PbSnSi₄C₅Ge [Cm, monoclinic] | DFT (PBEsol) | electronic density of states near the Fermi level (within about 0.4 eV): 0.077 states/eV per atom | mixing energy relative to Sn₂Si₄C₅Ge and Pb₂Si₄C₅Ge in the Cm structure: 5.155 meV atom⁻¹
TiZrHfN₃ [P3m1, trigonal] | optB88-vdW | computed electronic band gap: 0.0 eV
SrNaAs (101̄0) surface [P6̄2m, hexagonal], 13.5 Å film | PW91 | ionization potential (IP): 2.8 eV
InAgTe₂ (112̄0) surface [R3m, rhombohedral], 4.7 Å film | DFT (PBE) | mean nearest-neighbour distance: 2.742 Å | separation of the film's two opposite outermost atomic planes: 3.250 Å | shortest interatomic distance d_min: 2.721 Å
ordered Hf₀.₅Zr₀.₅O₂ (1 1 0) surface [I4₁/a, tetragonal], 5.4 Å film | WC | ionization potential (IP): 5.1 eV
Al₄CuRu (112̄0) surface [R3̄m, rhombohedral], 6.1 Å film | DFT (PBE) | electron work function: 4.1 eV
rock-salt RbH (1 1 0) surface, 8.4 Å film | HSE06@PBE | electron affinity: 0.8 eV
PbSnGe₂ (112̄0) surface [R3m, rhombohedral], 6.7 Å film | PBE+D3(BJ) (remark: doubtful: it includes the strain energy of another functional's geometry) | surface energy γ: 0.7 J m-2
YCl [R-3m], sheet, 3 layers | PBE+D3(BJ) | electron work function: 4.8 eV
ordered MoSe₁.₂₅S₀.₇₅ [Cm, monoclinic] | r2SCAN+D3(BJ) | unit-cell parameter a: 26.18 Å | lattice parameter b: 3.251 Å | c-axis lattice parameter: 5.623 Å | cell angle beta (conventional cell): 101.8 °
beta-Sn (1 1 0) surface [I4₁/amd, tetragonal], 10.5 Å film | DFT-LDA | electron work function: 4.4 eV; vs measured: Sn (I41/amd): work function = 4.3 eV (clean surface)
NbTiO₄ (1 0 0) surface [Cmmm, orthorhombic], 10.0 Å film | DFT (PBEsol) (remark: doubtful: it includes the strain energy of another functional's geometry) | surface energy γ: 1.0 J m-2
VGeO4 [Cmmm], (100) surface, 12.7 Å film | DFT (PBEsol) | electron work function: 6.2 eV
L21 Co₂CrSi (1 1 0) surface, 7.9 Å film | MACE-MPA-0 (machine-learned potential) | surface energy γ: 2.0 J m-2
AlGaInAs₃ (101̄0) surface [P6₃mc, hexagonal], 10.6 Å film | HSE06@PBE | computed min. direct gap: 1.465 eV
β-AlNi (1 1 0) surface, 10.2 Å film | revPBE (remark: doubtful: it includes the strain energy of another functional's geometry) | surface energy γ: 1.5 J m-2